Simulation summary

Task: estimate the transition-state theory on ωB97M-V//r2SCAN+rVV10 result for the reaction [C8H11O2Si]* + Mo(CO)6 → [C8H11O2Si]Mo(CO)5* + CO at a full inhibitor layer of trimethoxy(phenyl)silane (bound by SiPh(OMe)3 + H* → SiC8H11O2* + CH4O; 2.1 per nm²), less one molecule per cell, on amorphous SiO2 with 4.1 OH per nm² (1.45 nm² cell, gas at 10 Pa) (remark: not checked against measurements; one patch of a glass that a learned potential made; the reference layer relaxed to a lower form; the slab has a lower form; with estimated vibrations).
Answer: log10 of the net turnover frequency in s⁻¹ at 150 °C, neglecting competing reactions -10.7, log10 of the net turnover frequency in s⁻¹ at 250 °C, neglecting competing reactions -8.7 and log10 of the net turnover frequency in s⁻¹ at 350 °C, neglecting competing reactions -7.3